Formula; Space group; Case; Functional; Lowest optical phonon at the zone centre (negative if imaginary) [cm⁻¹]
fluorite-type LuH2; Fm-3m; +1% biaxial strain in the (111) plane; DFT-PBE; 923.5